First-principles data

Crystal & Space group & Method & Bulk modulus [GPa] \\
\hline
cobalt aluminum silicide Co$_4$Al$_5$Si & #12 & PBEsol & 159 \\
scandium niobium silicide ScNb$_2$Si$_2$ & #127 & SevenNet-l3i5 (machine-learned potential) & 132 \\
zirconium titanium niobium nitride ZrTiNbN$_3$ & #107 & PET-OMat-S (machine-learned potential) & 246 \\
Mg$_2$Pb$_6$SSe$_2$Te$_5$ & #1 & MACE-MPA-0 (machine-learned potential) & 27 \\
Ti3Pt2NiGe3 & Imm2 & PBEsol & 164 \\
V-Pd compound VPd$_7$ & #139 & MEAM (force field) & 208 \\
Mg$_4$MnSTe$_4$ & #82 & PET-OMat-S+D3(BJ) (machine-learned potential) & 44 \\
CNb$_2$STe & #156 & SevenNet-l3i5+D3(BJ) (machine-learned potential) & 57 \\